Calculations on the (210) surface of Ta3Ge (P42/n) with DFT (PBEsol) yield a γ_surf of 2.59 J/m^2. With r2SCAN meta-GGA, we obtain for the (101) surface of ScPd5Sn (P4/mmm) a γ_surf of 1.55 J/m^2. With r2SCAN meta-GGA, we obtain for the (001) surface of Sc2CuSb4 (P-4m2) a γ_surf of 0.51 J/m^2. With r2SCAN meta-GGA, we obtain for the (112) surface of Ta5GeSi2 (I4/mcm) a γ_surf of 2.33 J/m^2. With r2SCAN meta-GGA, we obtain for the (111) surface of La5Te3 (Pnma) a γ_surf of 0.62 J/m^2. With r2SCAN meta-GGA, we obtain for the (001) surface of Hf3AlGe5 (Amm2) a γ_surf of 1.21 J/m^2. With r2SCAN meta-GGA, we obtain for the (101) surface of inverse spinel Zn2SnO4 (Imma) a γ_surf of 1.18 J/m^2. Calculations on the (113) surface of LaMg6Ga2 (P4/mmm) with r2SCAN meta-GGA yield a γ_surf of 0.90 J/m^2. With r2SCAN+U, we obtain for the (-111) surface of Mn16TiSi15O48 (P1) a γ_surf of 0.86 J/m^2. With r2SCAN meta-GGA, we obtain for the (10-10) surface of Zr5NiSb3 (P63/mcm) (ISPIN = 1) a γ_surf of 1.16 J/m^2. With r2SCAN+rVV10, we obtain for the (103) surface of BiOS (I4/mmm) a γ_surf of 0.70 J/m^2. Calculations on the (11-1) surface of Cs12Hg11GeSb12Se36 (Cm) with r2SCAN meta-GGA yield a γ_surf of 0.14 J/m^2. Calculations on the (116) surface of Zr2Sb (I4/mmm) with r2SCAN meta-GGA yield a γ_surf of 1.47 J/m^2. With r2SCAN meta-GGA, we obtain for the (201) surface of Y2Cu2Cd (P4/mbm) a γ_surf of 1.13 J/m^2. Calculations on the (111) surface of Bi8In4Nb3ReO28 (P1) with r2SCAN meta-GGA yield a γ_surf of 0.83 J/m^2. With r2SCAN meta-GGA, we obtain for the (100) surface of CoPd3Si8 (Pm-3m) (ISPIN = 1) a γ_surf of 1.02 J/m^2. Calculations on the (100) surface of RhPtBe2 (Fm-3m) with r2SCAN meta-GGA yield a γ_surf of 2.53 J/m^2. With r2SCAN meta-GGA, we obtain for the (10-11) surface of SrMg5 (P63/mmc) a γ_surf of 0.65 J/m^2. With r2SCAN meta-GGA, we obtain for the (112) surface of NbMo (Cmmm) a γ_surf of 2.94 J/m^2. With r2SCAN meta-GGA, we obtain for the (11-26) surface of ScInF6 (R-3) a γ_surf of 0.79 J/m^2. Calculations on the (310) surface of ordered MgSnAs0.5P1.5 (C2) with r2SCAN+rVV10 (remark: may be polar) yield a γ_surf of 0.96 J/m^2. Calculations on the (001) surface of Cu2CdSiO4 (I-4) with r2SCAN meta-GGA yield a γ_surf of 0.16 J/m^2. With r2SCAN meta-GGA, we obtain for the (131) surface of TiAlSi (Cmcm) a γ_surf of 1.63 J/m^2. With r2SCAN meta-GGA, we obtain for the (001) surface of TlAg23S8F8 (P1) (remark: perhaps lowered by a distortion) a γ_surf of 0.27 J/m^2. With r2SCAN+rVV10, we obtain for the (211) surface of Bi2MgS4 (Fd-3m) a γ_surf of 0.50 J/m^2. With r2SCAN meta-GGA, we obtain for the (11-24) surface of GdZnIn (P63/mmc) a γ_surf of 1.08 J/m^2. Calculations on the (111) surface of ordered NiIn0.2Al0.8 (P4/mmm) (ISPIN = 1) with r2SCAN meta-GGA yield a γ_surf of 1.63 J/m^2. With r2SCAN meta-GGA, we obtain for the (10-14) surface of Dy3Mn2Co7 (R-3m) a γ_surf of 1.77 J/m^2. Calculations on the (211) surface of Sc2TiIr5B2 (P4/mbm) with DFT (PBEsol) yield a γ_surf of 2.51 J/m^2. Calculations on the (110) surface of CuHg2InS4 (I-4) with r2SCAN+rVV10 yield a γ_surf of 0.56 J/m^2. Calculations on the (111) surface of CrMn2AlB4 (Pmmm) with r2SCAN meta-GGA yield a γ_surf of 2.10 J/m^2. With r2SCAN meta-GGA, we obtain for the (121) surface of Pt31MoS32 (Imm2) (remark: may be polar) a γ_surf of 1.21 J/m^2.